Computed values

amorphous SiO2 with 4.1 OH groups/nm², O atom (in Cl2MoO; bonded to Mo) of the adsorbed product of the step O-H* + O-MoOCl3* → (O)2MoOCl2* + HCl (earlier: MoOCl4 binds at O-H and loses Cl as HCl), at a coverage of 0.69/nm²; PBEsol ΔSCF on r²SCAN+rVV10 geometries (remark: its lab check passed, but had no case like this; one small patch, and a learned potential made the glass; the surface is metastable, as it has a lower form; the product may have lower forms); O 1s core-level binding energy (CLBE, from the surface's pre-adsorption vacuum level, aligned to one measured peak) 538.09 eV; O 1s core-level shift with respect to the substrate line -0.07 eV
monoclinic HfO2 with a fluorinated (001) face carrying bridging fluorine at an areal density of 7.6 nm⁻²; PBEsol ΔSCF on r²SCAN+rVV10 geometries (remark: its lab check passed, but had no case like this; one of several forms of this termination; the surface is metastable, as it has a lower form); oxygen 1s ionisation energy (interior line, approx. 5 Å below the surface, relative to vacuum, calibrated against a single measured line) 536.52 eV
amorphous InGaZnO4 with 6.9 OH groups/nm², surface O atom (bonded to Zn and Ga, and to Si of the adsorbate; 0.5 Å below the adsorbate-free surface's top heavy atom) beside reacted trisilylamine (split into H8NSi3 (on O) and H (on Ga)), at a coverage of 0.86/nm²; HSE06 ΔSCF on r²SCAN+rVV10 geometries (remark: its lab check passed, but had no case like this; one small patch, and a learned potential made the glass; the surface is metastable, as it has a lower form; other products may be lower); O 1s core-level binding energy (CLBE, from the surface's pre-adsorption vacuum level, aligned to one measured peak) 536.05 eV; O 1s core-level shift with respect to the substrate line 1.51 eV
H/Si(110) (1 ML, one H on each top Si), O atom (in C2H5O2; bonded to C, and to Si of the surface) of reacted acetic acid (turned into C2H5O2 (with H from the slab, on Si)), at a coverage of 0.80/nm²; PBEsol ΔSCF on r²SCAN+rVV10 geometries (remark: other products may be lower); O 1s core-level binding energy (CLBE, from the surface's pre-adsorption vacuum level, aligned to one measured peak) 536.35 eV
amorphous Al2O3 with 7.2 OH groups/nm², O atom (bonded to H and C; accepting an H bond from O, donating an H bond to O) of intact adsorbed acetylacetone (enol), at a coverage of 0.90/nm²; HSE06 ΔSCF on r²SCAN+rVV10 geometries (remark: one small patch, and a learned potential made the glass; the surface is metastable, as it has a lower form); O 1s core-level binding energy (CLBE, from the surface's pre-adsorption vacuum level, aligned to one measured peak) 539.32 eV; O 1s core-level shift with respect to the substrate line 3.33 eV
clean Ir(111) surface, O atom (bonded to N, and to Ir of the surface) of intact adsorbed N2O, at a coverage of 0.98/nm²; RPBE ΔSCF on r²SCAN+rVV10 geometries (remark: at best metastable, as a reacted form is lower); BE(O 1s) relative to the Fermi edge with single-line experimental calibration 530.44 eV